Computed values

AuPt2Sr6 in P-31m, no. 162, under biaxial strain of -1.2% in the (0001) plane by MS-PBEl -> strain energy per atom 1.748 meV per atom, average of the two in-plane principal stresses (tension taken as positive) -0.549 GPa
TlPtMnTi in F-43m, no. 216 by WC (remark: doubtful) -> electronic density of states near the Fermi level (within about 0.2 eV) 1.279 states/eV per atom, mean Fermi velocity ⟨vF⟩ 2.309 10⁵ m/s, spin polarisation of the electronic states near the Fermi level -55.36 %, largest local magnetic moment (spin contribution) 3.293 μB
RbFeI3 in P63/mmc, spins up-up-down-down by LDA (VWN) -> net magnetization 0.0 Bohr magnetons per atom
TaCa2ScO6 in Fm-3m, no. 225 by DFT-PBEsol -> lowest Γ-point phonon frequency excluding acoustic modes (imaginary reported as negative) -228.8 1/cm, ε∞ (isotropic average) 4.791, static refractive index n(0) averaged over directions 2.189, signed birefringence (nε − nω) 0.000